Compound & Case & Functional & Remark & NQCC C_Q for ¹⁷O [MHz] \\
\hline
InGaZnO$_4$ in a low-density amorphous state at 4.75 g/cm³ & O atom (bonded to 1 In and 2 Ga at 1.86 to 2.05 Å), quenched sample no. 1, free of defects & r2SCAN with semicore states & such values missed their lab check; a learned potential made the glass & 5.94 \\